DFT results

With TPSSh, we obtain for monoclinic Pb$_{2}$Zn$_{2}$STe$_{2}$Se in #6 a theoretical smallest valence-to-conduction band gap at the same k-point of 1.612 eV.
Calculations on tetragonal Hf$_{2}$ZrGeO$_{8}$ in #121 with DFT (r2SCAN) yield a theoretical smallest valence-to-conduction band gap at the same k-point of 4.874 eV.
With DFT (r2SCAN), we obtain for AuBO2 in Fmmm a theoretical smallest valence-to-conduction band gap at the same k-point of 1.448 eV.
With HSE06+D3, we obtain for SiHF3 in Cmc21 a theoretical smallest valence-to-conduction band gap at the same k-point of 10.13 eV.
With vdW-DF-C09, we obtain for cubic Rb$_{2}$MgCdF$_{6}$ in #225 a theoretical smallest valence-to-conduction band gap at the same k-point of 5.147 eV.
With DFT (LDA), we obtain for tetragonal AgCuAl$_{2}$Te$_{4}$ in #82 (+1% biaxial strain in the (100) plane) a theoretical smallest valence-to-conduction band gap at the same k-point of 0.892 eV.
Calculations on tetragonal NaLi$_{2}$SeCl in #107 with RS-DDH yield a theoretical smallest valence-to-conduction band gap at the same k-point of 4.841 eV.
Calculations on Sr2CaPbTe4 in P2/m (+1.5% uniaxial strain along [001], other dimensions held) with hybrid DFT (HSE06) yield a theoretical smallest valence-to-conduction band gap at the same k-point of 2.803 eV, a strain energy of 1.608 meV atom⁻¹ and an axial stress under uniaxial loading (tensile positive) of 0.951 GPa.
With B3PW91, we obtain for Al3PSb2 in I-4m2 a theoretical smallest valence-to-conduction band gap at the same k-point of 1.902 eV.
Calculations on Mg3ZnO4 in Cmmm (at 6 GPa) with hybrid DFT (HSE06) yield a theoretical smallest valence-to-conduction band gap at the same k-point of 5.618 eV.
With hybrid DFT (HSE06), we obtain for monoclinic Y$_{3}$AgO$_{6}$ in #10 a theoretical smallest valence-to-conduction band gap at the same k-point of 2.504 eV and a directionally averaged hole effective mass (harmonic mean) of 2.024 mₑ.
With r²SCAN+D4, we obtain for monoclinic LaAuTe$_{2}$ in #12 a theoretical smallest valence-to-conduction band gap at the same k-point of 1.089 eV.